First-principles data

Task: estimate the scalar-relativistic MP2 result for an isolated neutral Ar–Ge atom pair (energy: CM frame, scattering: classical, potential: repulsive part, state: lowest found) (remark: not checked against measurements).
Answer: σ<sub>m</sub> at 100 eV 3.74 Å², σ<sub>m</sub> at 300 eV 2.12 Å² and σ<sub>m</sub> at 1000 eV 1.06 Å²

Task: estimate the scalar-relativistic Hartree-Fock result for an isolated neutral Al–Tl atom pair (energy: CM frame, scattering: classical, potential: repulsive part, state: lowest found) (remark: not checked against measurements).
Answer: σ<sub>m</sub> at 100 eV 4.17 Å², σ<sub>m</sub> at 300 eV 2.57 Å², σ<sub>m</sub> at 1000 eV 1.32 Å² and σ<sub>m</sub> at 3000 eV 0.660 Å²

Task: estimate the scalar-relativistic r2SCAN result for an isolated neutral P–Sn atom pair (energy: CM frame, scattering: classical, potential: repulsive part, state: lowest found) (remark: not checked against measurements).
Answer: σ<sub>m</sub> at 100 eV 4.01 Å², σ<sub>m</sub> at 300 eV 2.42 Å², σ<sub>m</sub> at 1000 eV 1.27 Å² and σ<sub>m</sub> at 3000 eV 0.608 Å²

Task: estimate the scalar-relativistic r2SCAN result for an isolated neutral H–Nb atom pair (energy: CM frame, scattering: classical, potential: repulsive part, state: lowest found) (remark: not checked against measurements).
Answer: σ<sub>m</sub> at 100 eV 1.10 Å², σ<sub>m</sub> at 300 eV 0.507 Å², σ<sub>m</sub> at 1000 eV 0.168 Å² and σ<sub>m</sub> at 3000 eV 0.0531 Å²

Q: What does scalar-relativistic LDA give for an isolated neutral Cu–In atom pair (energy: CM frame, scattering: classical, potential: repulsive part, state: lowest found) (remark: not checked against measurements)?
A: The σ<sub>m</sub> at 100 eV is 4.34 Å², the σ<sub>m</sub> at 300 eV is 2.77 Å², the σ<sub>m</sub> at 1000 eV is 1.49 Å² and the σ<sub>m</sub> at 3000 eV is 0.801 Å².

Q: What does scalar-relativistic LDA give for an isolated neutral Ge–Se atom pair (energy: CM frame, scattering: classical, potential: repulsive part, state: lowest found) (remark: not checked against measurements)?
A: The σ<sub>m</sub> at 100 eV is 3.84 Å², the σ<sub>m</sub> at 300 eV is 2.42 Å², the σ<sub>m</sub> at 1000 eV is 1.36 Å² and the σ<sub>m</sub> at 3000 eV is 0.707 Å².

Q: What does scalar-relativistic PBE0 give for an isolated neutral Ga–As atom pair (energy: CM frame, scattering: classical, potential: repulsive part, state: lowest found) (remark: not checked against measurements)?
A: The σ<sub>m</sub> at 100 eV is 3.69 Å², the σ<sub>m</sub> at 300 eV is 2.34 Å², the σ<sub>m</sub> at 1000 eV is 1.32 Å² and the σ<sub>m</sub> at 3000 eV is 0.678 Å².

Task: estimate the scalar-relativistic Hartree-Fock result for an isolated neutral Zn–In atom pair (energy: CM frame, scattering: classical, potential: repulsive part, state: lowest found) (remark: not checked against measurements).
Answer: σ<sub>m</sub> at 100 eV 4.45 Å², σ<sub>m</sub> at 300 eV 2.86 Å², σ<sub>m</sub> at 1000 eV 1.54 Å² and σ<sub>m</sub> at 3000 eV 0.817 Å²

Q: What does scalar-relativistic CCSD(T) give for an isolated neutral P–Xe atom pair (energy: CM frame, scattering: classical, potential: repulsive part, state: lowest found) (remark: not checked against measurements)?
A: The σ<sub>m</sub> at 100 eV is 4.74 Å², the σ<sub>m</sub> at 300 eV is 2.72 Å² and the σ<sub>m</sub> at 1000 eV is 1.34 Å².

Task: estimate the scalar-relativistic MP2 result for an isolated pair of neutral Fe and Ag atoms (lowest electronic state found, classical scattering by the repulsive part of the potential, by centre-of-mass energy) (remark: not checked against measurements; less sure, as one determinant describes the pair poorly).
Answer: σ<sub>m</sub> at 100 eV 4.05 Å², σ<sub>m</sub> at 300 eV 2.51 Å², σ<sub>m</sub> at 1000 eV 1.39 Å² and σ<sub>m</sub> at 3000 eV 0.755 Å²

Q: What does scalar-relativistic LDA give for an isolated pair of neutral P and Ru atoms (lowest electronic state found, classical scattering by the repulsive part of the potential, by centre-of-mass energy) (remark: not checked against measurements)?
A: The σ<sub>m</sub> at 100 eV is 3.57 Å², the σ<sub>m</sub> at 300 eV is 2.27 Å², the σ<sub>m</sub> at 1000 eV is 1.16 Å² and the σ<sub>m</sub> at 3000 eV is 0.559 Å².

Task: estimate the scalar-relativistic PBE0 result for an isolated pair of neutral O and Y atoms (lowest electronic state found, classical scattering by the repulsive part of the potential, by centre-of-mass energy) (remark: not checked against measurements).
Answer: σ<sub>m</sub> at 100 eV 2.57 Å², σ<sub>m</sub> at 300 eV 1.60 Å², σ<sub>m</sub> at 1000 eV 0.779 Å² and σ<sub>m</sub> at 3000 eV 0.346 Å²